Simulation summary

With HSE06 on r2SCAN geometries, we obtain for an O atom (bonded to 1 In, 1 Ga and 1 Zn; to 1 In and 2 Ga without the defect; 1.82 Å from the defect) at an O vacancy (charge +2; the missing O was bonded to 1 Ga and 2 Zn; nearest metals Zn at 1.9 Å, Zn at 2.0 Å, Ga at 2.2 Å, Zn at 3.3 Å and Ga at 3.5 Å) in amorphous InGaZnO4 of low density (5.24 g/cm³) (remark: such values missed their lab check; a learned potential made the glass) a quadrupole coupling C_Q of ¹⁷O of 4.43 MHz.